First-principles data

CN/Ni(111) by RPBE//rev-vdW-DF2 (remark: the same calculation in rev-vdW-DF2 missed its lab check) -> formation energy referenced to gas-phase CH₄, NH₃ and H₂ 2.84 eV
Zr₃NiO (space group Cmcm), r²SCAN geometry, a < c < b setting by r2SCAN + spin-orbit coupling -> ballistic-limit conductance per cross-sectional area, current crossing the (111) plane 0.539 ×10¹⁵ S/m²